First-principles data

| crystal | space group | case | method | remark | result |
|---|---|---|---|---|---|
| CoAgAs₄ | P2₁/c | - | DFT-PBE | - | volume 18.1 Å³/atom |
| AuZn | R3̄m | - | DFT-PBE | - | density of states within about 0.4 eV of the Fermi level 0.293 states/eV per atom |
| TiReSi | - | (101̄0) slab, approximately 8 Å thick, indexed in the ordered unit cell, with Mo on the outermost Re sites | DFT-PBEsol | - | density of states within about 0.2 eV of the Fermi level 0.912 states/eV per atom |
| SiO2 | Pna21 | (100) surface, 5.1 Å film | DFT-PBEsol | - | mean distance to the nearest neighbour 1.622 Å; distance between the film's outermost nuclei 2.504 Å; shortest distance between two atoms 1.604 Å |
| Li₂NbBiO₆ | R3̄ | (112̄0) facet, slab thickness = 10.5 Å | HSE06@PBE | - | electron affinity 6.20 eV |
| Cs₃La₃Si₂I₄ | Cc | neutral I vacancy (site 2 of 4), 24-atom simulation cell | AM05 | - | net spin moment of the cell 1 μB; largest spin moment on one atom 0.434 μB |
| LiSi₂N₃ | Cmc2₁ | (110) facet, slab thickness = 13.7 Å | DFT (LDA) | - | ionization energy 5.84 eV |
| In2GaSb3 | Imm2 | (010) surface, 13.5 Å film | DFT-r2SCAN | - | computed band gap 0.53 eV |
| CuAl₄ | I4/m | (001) facet, slab thickness = 7.9 Å | DFT-PBE | doubtful: it includes the strain energy of another functional's geometry | surface energy 0.89 J/m2 |
| hexagonal Y2O2S | P-3m1 | (11-20) surface, 3.8 Å film | HSE06@PBE | - | electron affinity 1.94 eV |
| Al5PAs4 | I-4 | (100) surface, 17.8 Å film | DFT-PBEsol | - | mean distance to the nearest neighbour 2.419 Å; distance between the film's outermost nuclei 17.10 Å; shortest distance between two atoms 2.373 Å |
| L11 PtCu | R-3m | - | DFT-PBE | - | volume 13.9 Å³/atom |
| CuAu-ordered AlGaN2 | P-4m2 | - | DFT-PBE | - | density 4.625 g/cm³; mean distance to the nearest neighbour 1.923 Å; mean distance from Al to its 4 nearest neighbours 1.907 Å; mean distance from Ga to its 4 nearest neighbours 1.969 Å |
| A15 Nb₃Pt | Pm3̄n | Fe substituting for Pt, 25% Fe-doped | DFT-PBEsol | - | lattice constant a 5.103 Å; mean distance from the doped site to its 12 nearest neighbours 2.801 Å; change in volume per atom -1.375 % |
| Hf2TiVO8 | Pm | - | PBEsol0 | - | computed gap between filled and empty levels 3.455 eV; largest spin moment on one atom 0.731 μB |
| InGaSSe | R3m | 2D form, 4-layer slab | PBE+D3(BJ) | - | mean distance to the nearest neighbour 2.508 Å; height between the outermost atoms 29.01 Å; mean spacing of the layers 8.000 Å |
| W2MoSi6 | C222 | (001) surface, 19.9 Å film | DFT-PBEsol | doubtful: it includes the strain energy of another functional's geometry | surface energy 2.27 J/m2 |
| orthorhombic cobalt monophosphide | - | (100) facet, slab thickness = 7.5 Å | DFT-PBEsol | - | mean distance to the nearest neighbour 2.177 Å; distance between the film's outermost nuclei 6.750 Å; shortest distance between two atoms 2.141 Å |
| 4H-Cu | P63/mmc | (0001) surface, 10.4 Å film | DFT-PBE | doubtful | density of states within about 0.2 eV of the Fermi level 0.331 states/eV per atom |
| Pt₃S₂Se₄ | P3m1 | neutral S vacancy (site 1 of 2), 36-atom simulation cell | rev-vdW-DF2 | - | density of states within about 0.4 eV of the Fermi level 0.272 states/eV per atom |
| delafossite PdCoO₂ | - | - | DFT-PBE | - | density of states within about 0.4 eV of the Fermi level 0.349 states/eV per atom |
| ZrTiO4 | P21212 | - | DFT-PBE | - | volume 11.6 Å³/atom |
| stannite copper cobalt tin sulphide | - | - | DFT-r2SCAN | - | largest spin moment on one atom 2.104 μB |
| Li₂ClF | P4/mmm | - | DFT-r2SCAN | doubtful: the cell and its end members may not have kept one structure | energy of mixing from LiF and LiCl in the Fm-3m structure 193.2 meV/atom |